Computed values

PBEsol predicts that monoclinic CaCu3AuAl8 [C2/m] (remark: doubtful: the cell and its end members may not have kept one structure) has an enthalpy of mixing ΔH_mix from the I4/mmm end members CaCu4Al8 and CaAu4Al8 of -7.491 meV per atom.
MACE-MPA-0 (machine-learned potential) gives CaCu2Au2Al8 [C2/m] (remark: doubtful: the cell and its end members may not have kept one structure) an enthalpy of mixing ΔH_mix from the I4/mmm end members CaCu4Al8 and CaAu4Al8 of -18.06 meV per atom.